rev-vdW-DF2 gives the reaction SiH2Br* → SiH2* + Br* on Si-terminated ZrSi2(021) (axes c < a < b) a Si-Br distance in the transition state (breaking bond) of 2.64 Å, a magnitude of the transition state's imaginary frequency (rigid slab) of 155 cm-1, a net Bader charge on the adsorbate in the transition state of -0.68 e and a zero-point correction to the forward barrier of -0.05 eV.
HSE06 gives one F atom replacing one O atom in amorphous In-Zn oxide (In:Zn atomic ratio 1:2) (O position with first-shell Zn at 1.86, 1.90, 1.90 Å in the undefected host, EF at the CB minimum, (1/2)F2 and (1/2)O2 as energy references) (remark: a learned potential made the glass; not checked against measurements; one site in one model) a formation energy (charge +1) of -1.37 eV and a formation energy (charge -1) of 1.02 eV.
PBE0-D3(BJ)//ωB97X-D3(BJ) gives F⁺ fragment ion production via e⁻ + TaF5(OH2) → TaF4(OH2) + F⁺ + 2e⁻ in the gas phase (remark: not checked against measurements) a thermochemical threshold energy at 0 K of 23.54 eV.
transition-state theory on r2SCAN+rVV10 gives the reaction HfCl4 → HfCl3* + Cl* at a full inhibitor layer of C6H6 (bound by C6H6 → C6H6*; 2.5 per nm²) on bare (0001) face of ruthenium (10 Pa gas pressure, 1.57 nm² cell) (remark: not checked against measurements; the inhibitors move aside, over an unknown barrier; with estimated vibrations) a Arrhenius activation energy of the reaction from the adsorbed state (250 °C) of 0.63 eV, a log10 of the prefactor of the reaction from the adsorbed state in s⁻¹ (250 °C) of 12.0, a log10 of the rate constant of the reaction from the adsorbed state in s⁻¹ (250 °C) of 5.9, a log10 of the reverse rate constant in s⁻¹ (250 °C) of 7.5 and a log10 of the forward rate per site in s⁻¹, ignoring the reverse reaction (250 °C) of -2.0.